Q: What does r2SCAN give for grain-boundary S in bcc Mo, S3 (112)[11̄0] symmetric tilt boundary (most energetically favourable interstice, solute density of one atom per 0.73 nm²) (remark: this method missed its lab check)?
A: The segregation energy ΔE_seg from a bulk Mo substitutional site (negative if bound) is 0.26 eV.